Calculated properties

aqueous conversion of [Cu(SO4)(OH)(H2O)3]⁻ (square pyramidal, doublet, ligand bound by 1 sulfuryl O) to [Cu(SO4)(OH)(H2O)2]⁻ (square pyramidal, doublet, ligand bound by 2 sulfuryl O), balanced by liquid water; ligand, in any protonation state: sulfate / ωB97M-V/SMD//B3LYP-D4 with no outer waters (remark: not checked against measurements) / standard Gibbs free energy change at 25 °C: -2.6 kJ/mol